Calculated properties

- In-Ga-Zn oxide (amorphous, 2:1:2 metal atomic ratio), Zn atom (bonded to 4 O; 2.88 Å from the defect) at an O vacancy (charge +2; the missing O was bonded to 2 In and 1 Zn; nearest metals In at 2.2 Å, In at 2.3 Å, Zn at 2.5 Å, Zn at 2.9 Å and Ga at 3.5 Å): r²SCAN (remark: not checked against measurements; a learned potential made the glass; without the cell's charged background, about 0.2 eV higher per unit of positive charge; with the core hole its sign may differ) initial-state contribution to the Zn 1s binding energy shift from the average over Zn atoms in the defect-free film 0.27 eV, initial-state chemical shift of the Zn 1s XPS binding energy from the same atom's defect-free value 0.28 eV
- CoSi (P213), chlorine in an interstitial position (Cl_i), Cl2 partial pressure of 1 bar, provided no compound precipitates: r²SCAN (remark: not checked against measurements; the small cell strains the interstitial, raising its energy) log10 of the chlorine solubility (atoms per host atom) at 100 °C -125.6, log10 of the chlorine solubility (atoms per host atom) at 400 °C -71.9, log10 of the chlorine solubility (atoms per host atom) at 800 °C -46.9
- HfZrO4 (Pc), Sr on Hf's site next to Ta on Hf's site, polar orthorhombic phase, Hf and Zr in alternate (001) planes, charge 0, spin 1/2, about C1 symmetry, nucleus: Sr with 8 O at 2.32 to 3.05 Å, part of the defect, 2.33 Å from the atom with the most spin: PBEsol on HSE06 geometries (remark: this charge is never the stable one) spin-up minus spin-down electron count in the atom's Voronoi cell 0.021 electrons
- β-Si3N4(0001) with 6.0 NH2 and 6.0 NH per nm², band of the wag of CH2 bonded to two C (one mode per cell) at the reacting site after the step N-H* + Si(nPr)(OMe)3 → N-Si(nPr)(OMe)2* + MeOH, 1.5 nm² cell: r2SCAN+rVV10 (remark: such values missed their lab check in r2SCAN+rVV10; the product may have lower forms) band position (harmonic approximation) 1354 cm⁻¹
- single interstitial Mg atom in a-TaN, starting positions at the largest voids, after relaxation, mean over sites: RPBE on r2SCAN geometries (remark: the same calculation in r2SCAN missed its lab check; a learned potential made the glass; some hops end in hardly any well; single hops understate the barrier to diffusion) single-hop diffusion barrier, easiest hop 1.59 eV
- Pb adatom on freestanding 1T-PtSe2 (monolayer) with an isolated Pt vacancy: rev-vdW-DF2 on r2SCAN+rVV10 geometries (remark: the same calculation in r2SCAN+rVV10 missed its lab check; the atom pulls one of the sheet's from its place) energy at the penetration transition state, referenced to the free atom -2.49 eV, transition-state energy for passing through the sheet, relative to an adatom on the pristine sheet -0.83 eV
- dissociation of adsorbed CH2C(CH2)N into adsorbed CH2CN and CH2 on mixed Ni/Si-terminated NiSi(111) precovered with 2.6 nickel atoms per nm², in-plane cell area 1.16 nm²: rev-vdW-DF2 (remark: this method missed its lab check on clean surfaces' barriers; the barrier may be too low, as DFT didn't follow the whole path) forward barrier Ea,fwd, referenced to the adsorbed reactant 1.55 eV, reverse activation energy relative to the separately adsorbed products 1.31 eV, TS energy shift, covered minus clean surface, gas-referenced 0.39 eV
- the gas-phase dissociation W(CO)5(SMe2) → W(CO)5 + Me2S: B2GP-PLYP-D3(BJ)//ωB97X-D3(BJ) (remark: not checked against measurements) bond dissociation energy at 0 K 1.83 eV